Calculated properties

According to r2SCAN+SOC, a neutral titanium-on-tin antisite defect (Ti_Sn) in MgTi₂Sn [No. 123] (32-atom supercell) has a mean density of states in a window of roughly ±0.4 eV centred on EF of 0.991 states/eV per atom.
According to optB86b-vdW, an arsenic substitutional on iridium (As_Ir) in IrAl₃ [No. 194] (with 25% arsenic) has a mean density of states in a window of roughly ±0.4 eV centred on EF of 0.248 states/eV per atom.
At the r2SCAN level, a copper substitutional on nickel (Cu_Ni) (site 3 of 4) in Fe₂CoPt₇Ni₄ [No. 99] (with 25% copper) shows a mean density of states in a window of roughly ±0.4 eV centred on EF of 0.835 states/eV per atom, a spin polarisation near the Fermi level of -55.60 %, a cell spin magnetic moment of 13.57 μB and a max. atomic spin moment ms of 3.283 μB.
According to r2SCAN, a nitrogen substitutional on carbon (N_C) in TiTaC₂ [No. 141] (1 in every 16 substituted) has a mean density of states in a window of roughly ±0.4 eV centred on EF of 0.269 states/eV per atom.
According to r2SCAN, Pd2AuAg2In2 [C2/m] has a mean density of states in a window of roughly ±0.4 eV centred on EF of 0.302 states/eV per atom.
At the MS2 level, bcc Hf shows a mean density of states in a window of roughly ±0.4 eV centred on EF of 1.914 states/eV per atom.
According to r2SCAN+SOC, a neutral palladium vacancy (V_Pd) (site 1 of 2) in Pd₃Au₁₂In [No. 123] (32-atom supercell) has a mean density of states in a window of roughly ±0.4 eV centred on EF of 0.308 states/eV per atom.
According to HSE12s, NbW₃Se₅Te₃ [No. 156] has a mean density of states in a window of roughly ±0.4 eV centred on EF of 0.226 states/eV per atom.